BaMgGe (P4/nmm, no. 129), r²SCAN geometry | r²SCAN + Boltzmann transport with a constant mean free path (remark: not checked against measurements; its Fermi surface is small, so slight doping could change this greatly) | relative resistivity change in a transverse magnetic field (orbital effect, averaged over three axes, B times mean free path of 100 T nm) 3.2 % | relative resistivity change in a transverse magnetic field (orbital effect, averaged over three axes, B times mean free path of 1000 T nm) 97 % | orbital Δρ/ρ (B ∥ I, three-axis average, Bℓ = 100 T nm) 0.86 % | orbital Δρ/ρ (B ∥ I, three-axis average, Bℓ = 1000 T nm) 6.8 %
an O vacancy in amorphous Ga2O3, Fermi level at the conduction band minimum, against ½O2 | hybrid DFT (HSE06) (remark: a learned potential made the glass; not checked against measurements) | standard deviation among samples of the sum E_f(most stable site) + long-range Em, charge +2 0.30 eV
amorphous InGaZnO_x (In/Ga/Zn molar ratio 2/1/1), In atom (neighbours O at 2.02, 2.02, 2.13, 2.15 and 2.17 Å; nearest metal Zn at 3.08 Å; 2.52 Å from the defect) at interstitial H (charge +1; as a hydroxyl; nearest metals In at 2.4 Å, In at 2.5 Å, Ga at 2.6 Å, In at 2.8 Å and In at 3.0 Å) | DFT (r2SCAN) (remark: not checked against measurements; a learned potential made the glass; without the cell's charged background, about 0.2 eV higher per unit of positive charge; with the core hole its sign may differ) | In 1s BE shift (initial state only) vs. mean In BE of the defect-free film -0.19 eV | initial-state ΔBE(In 1s) vs. the same atom without the defect 0.46 eV
gaseous S(OH), name: hydroxosulfur | ωB97M-V without VV10//ωB97X-D3(BJ) (remark: not checked against measurements) | α_iso (static, electronic) 4.05 Å³
the reaction SiClI* → SiCl* + I* on Ni/Si-terminated NiSi(111) | optB88-vdW//rev-vdW-DF2 (remark: not checked against measurements; the surface itself rearranges; a bond is so stretched that an adsorbate may be little more than its pieces) | energy of reaction with all species adsorbed separately -0.78 eV
the aqueous equilibrium C7H6NO4⁺ ⇌ C7H5NO4 + H⁺, ligand, in any protonation state: dipicolinate | PBE0-D3(BJ)/SMD//B3LYP-D4 with 12 explicit outer waters (remark: the method's mean absolute error on like measurements is 1.6 log units) | acid dissociation exponent at 25 °C -0.8
wurtzite Al0.83Sc0.17N with Lu on 8.33% of the cation sites, stress-free, one quasi-random Al36Sc8Lu4N48 cell, lowest unconstrained path found for polarization reversal in 48 formula units | DFT (PBEsol) (remark: not checked against measurements) | polarization reversal barrier 64.0 meV per formula unit
ClF3 adsorbed on Si(111), with one H on each top Si atom, coverage 0.87 per nm², intact | r²SCAN+rVV10 (remark: at best metastable, as a reacted form is lower in r2SCAN+rVV10) | closest bonding distance of adsorbate Cl to surface H 1.96 Å | largest change in d(Cl–F) from the free to the adsorbed molecule 0.051 Å
SiH₂* dissociation to SiH* + H* at the (110) surface of molybdenum | RPBE//rev-vdW-DF2 (remark: not checked against measurements) | energy of reaction with all species adsorbed separately -0.37 eV
Cu₃Al (Pmmn, no. 59), aluminum atoms randomly occupying copper lattice sites, c = 6.2/100 per lattice site, or 8% relative to Cu sites only | DFT (PBEsol) | g(EF), electronic density of states per atom at the Fermi level 0.26 states/(eV atom)
a-SiO₂ carrying 1.4 free OH nm⁻², ligand transfer O* + PCl3 → O-PCl2* + Cl*, which hands Cl to a top Si atom (originally bonded to 4 O), 1.45 nm² slab cell | r²SCAN+rVV10 (remark: not checked against measurements; one patch of a glass that a learned potential made; the site is in a strained three-membered ring; the surface is metastable, as it has a lower form) | activation barrier relative to the adsorbed state 1.42 eV | apparent activation barrier relative to the separated reactants 0.93 eV | transition-state energy relative to the final state, ETS − EFS 2.54 eV | max_(i<j) (Ej − Ei) along the reaction path 1.42 eV
the gas-phase reaction Al(CH3CH(CH2)CH3)2Br → Al(CH3CH(CH2)CH3)(CH3CHCH2)Br + CH3 | a collision-limit estimate on r²SCAN-D4//PBE0-D3(BJ) with Lindemann falloff (remark: not checked against measurements) | upper-limit log10 k (k in s⁻¹) at 300 °C with 100 Pa of N₂ as bath gas -6.7
H₃PO₄-induced splitting of SiF₃-OSi(OH)₃ (SiO₂ model cluster) at its Si–O bond under aqueous conditions, extra explicit waters: 3, etchant: 1 M, mechanism: associative | r²SCAN-D4/SMD//B3LYP-D4 (remark: this method missed its lab check; the change with temperature is unreliable) | log10(k_Eyring/s⁻¹) per bond at 80 °C with 1 mol/L etchant 5.8 | log10(k_Eyring/s⁻¹) per bond at 160 °C with 1 mol/L etchant 4.8
TiRuGe (Ima2, no. 46), r²SCAN meta-GGA geometry, axes labelled b, a, c from longest to shortest | LAK + Boltzmann transport with a constant mean free path (remark: not checked against measurements) | relative resistivity change in a transverse magnetic field (orbital effect, averaged over three axes, B times mean free path of 100 T nm) 1.7 % | relative resistivity change in a transverse magnetic field (orbital effect, averaged over three axes, B times mean free path of 1000 T nm) 43 % | orbital Δρ/ρ (B ∥ I, three-axis average, Bℓ = 100 T nm) 0.54 % | orbital Δρ/ρ (B ∥ I, three-axis average, Bℓ = 1000 T nm) 9.1 %
monoclinic HfO2 (P21/c), N on O's site next to interstitial H, in its lowest form at each charge | hybrid DFT (HSE06) (remark: not checked against measurements) | ΔEf (q = 0) at a hydrostatic volume change ΔV/V0 = -1.5% 22 meV | ΔEf (q = 0) at a hydrostatic volume change ΔV/V0 = +1.5% -33 meV | change in defect formation energy at -2% biaxial strain in the (001) plane for charge state 0 198 meV | change in defect formation energy at +2% biaxial strain in the (001) plane for charge state 0 -161 meV | change in defect formation energy at -1% strain under uniaxial stress along [100], charge state 0 8 meV | change in defect formation energy at +1% strain under uniaxial stress along [100], charge state 0 -11 meV
Mg₃Ru₂ (P4₁32, no. 213), r²SCAN geometry | PBEsol + Boltzmann transport with a constant relaxation time (remark: the same calculation in r2SCAN missed its lab check on Hall coefficients for a constant mean free path; the mean Hall coefficient's sign depends on the scattering that is assumed) | ordinary Hall effect (OHE) coefficient at 295 K (weak field, negative for electrons) -0.733 ×10⁻¹⁰ m³/C
hydrogenated amorphous Si network (H₁₂Si₁₀₈) in which 10% of the atoms are H, reaction Si-H + H2 → Si-H + H2 of one molecule with one Si-H bond, at one representative 1.5 Å bond, attacked Si with bond lengths Si–H 1.50 Å and Si–Si 2.38, 2.39 and 2.41 Å, leaving H bonded to 1 Si | PBE0-D3(BJ) on r²SCAN+rVV10 geometries (remark: a learned potential made the glass) | calculated zone-center band gap of the bare supercell before adding the molecule 2.23 eV | calculated Γ–Γ gap of the periodic cell at the reactant-complex geometry 2.23 eV | calculated HOMO–LUMO gap of the transition-state cell at Γ 2.18 eV | calculated band gap Eg of the simulation cell (Γ point, product) 2.23 eV
O vacancy holding one H in amorphous In-Ga oxide (In:Ga = 2:1), mean over 8 sites with 2×In + 1×Ga around each | hybrid DFT (HSE06) (remark: a learned potential made the glass; not checked against measurements; leaves out levels buried in the valence band; some of its traps are shallow in r2SCAN, and may ionise in a larger cell) | filled KS defect level vs. CBM, q = -1 -0.66 eV
SiCl₃ adsorbed on C49 TiSi₂(021) with Si termination (a < c < b setting) | r²SCAN+rVV10//rev-vdW-DF2 (remark: the same calculation in rev-vdW-DF2 missed its lab check) | formation energy (gas-phase references: HCl, SiH₄, H₂) -3.39 eV
the Σ7 (321)[-111] symmetric tilt grain boundary in CsCl-type RuAl | RPBE (remark: not checked against measurements; the work of separation may be too high; may not be converged) | work of separation, W_sep 3.25 J/m²
aqueous [RuF2(OH)3(H2O)]²⁻, octahedral, doublet | ωB97M-V/SMD//B3LYP-D4 with no outer waters | intrinsic atomic orbital (IAO) charge of the Ru atom 1.37 e | mean partial charge per fluorine ligand in the intrinsic atomic orbital basis -0.77 e | mean IAO partial charge on the OH ligands -0.65 e | IAO fragment charge of coordinated H2O 0.13 e | net atomic charge of the most positive H from IAO population analysis 0.429 e | integrated spin density on Ru 0.89
bare Cu2O(111), ordered monolayer of the thiol C11H25NS (R-SH → RS* + H*, R = 11-aminoundecyl, H* on a surface anion), 3.23 molecules per nm², 1 per cell | BEEF-vdW on rev-vdW-DF2 geometries (remark: not checked against measurements; a non-stoichiometric surface may be more stable; includes a rearrangement of the surface) | reaction energy per molecule relative to the uncoated surface and gas-phase molecules (negative = favorable) -2.28 eV
non-crystalline InGaZnO₄, O atom (bonded to 2 In, 1 Ga and 1 Zn at 1.93 to 2.27 Å) (the higher in coupling of 2 such), quenched structure 6, no defects | r²SCAN with semicore states (remark: such values missed their lab check; a learned potential made the glass) | ¹⁷O quadrupolar coupling constant C_Q 1.91 MHz
Ti(NH)Cl₃* dissociation into TiCl₃* and NH* on the N/Ti-terminated TiN(100) surface | harmonic transition-state theory on r²SCAN+rVV10//rev-vdW-DF2 (remark: the same calculation in rev-vdW-DF2 missed its lab check on barriers) | log₁₀ of the forward rate constant kf (s⁻¹) at 200 °C -15.2 | log₁₀ of the forward rate constant kf (s⁻¹) at 300 °C -10.3 | log₁₀ of the forward rate constant kf (s⁻¹) at 400 °C -6.8 | common logarithm of the rate constant of the back reaction in s⁻¹ per site, at 300 °C and unit coverages 6.0
Pd₂Si (101̄1) surface (P6̄2m, no. 189), outer planes as cut: Si/PdSi/Si/Pd at depths of 0.0/0.5/1.0/1.2 Å | rev-vdW-DF2 (remark: not checked against measurements) | electron work function 4.92 eV; vs experiment: Pd2Si (P-62m): work function = 5.1 eV (approximate mid-value of reported values)
MoSi2, step along [1-11] on the (110) surface, C11b structure, unreconstructed, one layer high, from the vicinal (3 2 -1) surface with terraces 9.8 Å wide, second lowest-energy edge termination in PBEsol at midway chemical potentials, whose least coordinated atom is Si with 5 neighbours, with 1 more Si atom per period than the crystal and its terraces would have, for the Si atom with 5 neighbours within 3.13 Å | DFT (PBEsol) | atomic shift from the bulk-truncated position perpendicular to the vicinal plane (positive toward the vacuum) 0.10 Å | mean signed deviation of bond lengths from their bulk values 0.6 %
atomic O adsorbed on bare tetragonal SrTiO3(001), TiO2-ended, coverage 0.83 per nm² | HSE06-D3//r²SCAN+rVV10 (remark: not checked against measurements; the real surface's reconstruction is left out) | adsorbate binding energy Eb (more negative = stronger binding) -2.47 eV | adsorption energy referenced to half a gas-phase O₂ molecule 0.24 eV
perovskite CaTiO3 with 2 Hf for Ti in 8 formula units, one quasi-random cell, stress-free | r²SCAN+rVV10 (remark: not checked against measurements) | E − 0.75 E(perovskite CaTiO₃) − 0.25 E(perovskite CaHfO₃) 57.2 meV per formula unit
amorphous InGaZnO_x (In/Ga/Zn molar ratio 5/1/3), O atom (neighbours Ga at 1.85 Å (which has 4 O), Zn at 1.97 Å (4 O), In at 2.24 Å (6 O), Zn at 2.47 Å (4 O)), sample 2, generated by quenching, no defect introduced, smeared by 1 eV, energy axis anchored to the peak position measured for ZnO | r²SCAN with a full core hole (remark: not checked against measurements; a learned potential made the glass) | X-ray absorption cross-section σ at O K-edge peak 1 of 2 0.96 Mb | O K-edge absorption cross section at the 2nd of 2 peaks 1.03 Mb
O3 adsorbed on a free sheet of graphene, coverage 0.77 per nm², intact | r²SCAN+rVV10 | shortest nonbonded O···C distance between adsorbate O and surface C 3.01 Å | largest change in O–O bond distance upon adsorption 0.024 Å
the gas-phase reaction Cr(CO)5(PMe3) → Cr(CO)5 + PMe3 | a collision-limit estimate on PBE0-D3(BJ) (remark: not checked against measurements) | log10(k∞,max/s⁻¹) at 200 °C -5.3 | log10(k∞,max/s⁻¹) at 300 °C -1.2 | log10(k∞,max/s⁻¹) at 400 °C 1.7
Si(110) surface covered with adsorbed hydrogen, reaction H* + H* → H2(g) (recombinative desorption) at two bonded surface atoms (Si-H and Ge-H), in-plane supercell area 1.25 nm² | transition-state theory on r²SCAN+rVV10 (remark: this method missed its lab check on barriers; a higher saddle may lie on the way; other bonds change too; the surface rearranged as it relaxed) | log10(k/s⁻¹) at 400 °C -4.0 | log10(k/s⁻¹) at 600 °C 0.0 | log10(k/s⁻¹) at 800 °C 2.6 | log10(k/s⁻¹) at 1000 °C 4.4